Calculated properties

Q: What does DFT (PBEsol) give for Lu2Pt2Al (space group Immm, No. 71) (on the lattice of Lu2Ni2Al)?
A: The minimum optical phonon frequency ω_min at the Γ point (imaginary modes negative) is 97.52 1/cm.

Task: estimate the MACE-MPA-0 (machine-learned potential) result for TiPtHg (space group P4/nmm, No. 129) (on the lattice of TiPtAu).
Answer: minimum optical phonon frequency ω_min at the Γ point (imaginary modes negative) 54.29 1/cm

Task: estimate the PET-OMat-S (machine-learned potential) result for ScNiCoIn (space group F-43m) (on the lattice of ScIrCoIn).
Answer: minimum optical phonon frequency ω_min at the Γ point (imaginary modes negative) 135.8 1/cm

Task: estimate the HSE06 hybrid DFT result for Cr2MoVN4 (space group P3m1, No. 156).
Answer: minimum optical phonon frequency ω_min at the Γ point (imaginary modes negative) 167.8 1/cm

Q: What does r2SCAN meta-GGA give for gallium tantalate (space group C2/m, No. 12)?
A: The minimum optical phonon frequency ω_min at the Γ point (imaginary modes negative) is 88.06 1/cm, the mean high-frequency relative permittivity is 3.948 and the long-wavelength refractive index n∞ averaged over polarisation directions is 1.987.

Task: estimate the r2SCAN meta-GGA result for W2Mo3 (space group I4/mmm, No. 139).
Answer: minimum optical phonon frequency ω_min at the Γ point (imaginary modes negative) 109.5 1/cm, phonon-limited basal-plane resistivity at 300 K 5.689 μΩ cm, phonon-limited resistivity along the c axis at 300 K 6.167 μΩ cm, λe-ph 0.355 and electron MFP at 300 K 14.42 nm

Task: estimate the HISS result for NiAs-type titanium monoselenide (-1% biaxial strain in the (11-20) plane).
Answer: minimum optical phonon frequency ω_min at the Γ point (imaginary modes negative) 179.9 1/cm

Task: estimate the PET-OMat-S+D3(BJ) (machine-learned potential) result for Sb2Se2Te (space group R3m, No. 160) (-3% uniaxial strain along [0001], other dimensions held).
Answer: minimum optical phonon frequency ω_min at the Γ point (imaginary modes negative) 54.63 1/cm

Q: What does HSE06 hybrid DFT give for Ga2AlAs3 (space group P3m1, No. 156) (+2.4% biaxial strain in the (0001) plane)?
A: The minimum optical phonon frequency ω_min at the Γ point (imaginary modes negative) is 41.02 1/cm.

Q: What does r2SCAN meta-GGA give for Sr3PBr3 (space group Pm-3m, No. 221)?
A: The minimum optical phonon frequency ω_min at the Γ point (imaginary modes negative) is 32.58 1/cm, the mean high-frequency relative permittivity is 4.162, the long-wavelength refractive index n∞ averaged over polarisation directions is 2.040 and the birefringence Δn (ne − no) is 0.000.

Q: What does DFT (PBEsol) give for PdAuCuSn2 (space group P3m1, No. 156)?
A: The minimum optical phonon frequency ω_min at the Γ point (imaginary modes negative) is 36.61 1/cm, the phonon-limited basal-plane resistivity at 300 K is 19.89 μΩ cm, the phonon-limited resistivity along the c axis at 300 K is 35.66 μΩ cm, the λe-ph is 0.654 and the electron MFP at 300 K is 5.771 nm.

Q: What does r2SCAN meta-GGA give for YCd2SbO6 (space group R3) (on the lattice of YCd2AsO6)?
A: The minimum optical phonon frequency ω_min at the Γ point (imaginary modes negative) is 92.18 1/cm, the mean high-frequency relative permittivity is 4.085, the long-wavelength refractive index n∞ averaged over polarisation directions is 2.021 and the birefringence Δn (ne − no) is -0.059.